DFT results

Task: estimate the ωB97M-V/SMD//B3LYP-D4 result for the aqueous oxidation of the Ge-H bond of GeH2(GeH3)-H (a cluster model of germanium) by H2O2 with F⁻ (3 further explicit waters, etchant at 1 mol/L, its parts already together, one-step oxidation) (remark: this method missed its lab check; probably too high, as this functional overestimates saddles with a long O-O bond).
Answer: G$_{TS}$ − G$_{reactants}$ (separated reactants) for forming Ge-O and H-O, breaking Ge-H and O-O and transferring H, at 25 °C 167.6 kJ/mol

Q: What does ωB97M-V/SMD//B3LYP-D4 give for the oxidation of the SiGe model compound Ge(SiH$_{3}$)$_{2}$(OH)–H at the Ge–H bond with HO$_{2}$⁻ in aqueous solution (3 further explicit waters, etchant at 1 mol/L, one-step oxidation) (remark: this method missed its lab check; probably too high, as this functional overestimates saddles with a long O-O bond)?
A: The G$_{TS}$ − G$_{reactants}$ (separated reactants) for forming Ge-O and H-O, breaking Ge-H and O-O and transferring H, at 25 °C is 112.9 kJ/mol.

Task: estimate the ωB97M-V/SMD//B3LYP-D4 result for the aqueous cleavage of the Ti-N bond of TiF3-NHTi(OH)3 (a cluster model of the oxidised surface of a nitride of Ti) by OH⁻ (3 further explicit waters, etchant at 1 mol/L, hydrolysis) (remark: this method missed its lab check; no saddle was found, so a constrained structure stands in for it; includes the metal's uptake of water; the metal may hold too few waters; forms with a further bridge, which can be much lower, were left out).
Answer: activation free energy ΔG‡ for breaking the Ti-N bond at 25 °C (referenced to infinitely separated reactants) -120.8 kJ/mol

Task: estimate the ωB97M-V/C-PCM//B3LYP-D4 result for the reaction of the OH⁻ anion with TiF$_{3}$–OTi(OH)$_{3}$ (model compound for TiO$_{2}$) that cleaves the Ti–O linkage in water (3 further explicit waters, etchant at 1 mol/L, hydrolysis) (remark: this method missed its lab check; no saddle was found, so a constrained structure stands in for it; includes the metal's uptake of water; the metal may hold too few waters; forms with a further bridge, which can be much lower, were left out).
Answer: activation free energy ΔG‡ for breaking the Ti-O bond at 25 °C (referenced to infinitely separated reactants) -72.8 kJ/mol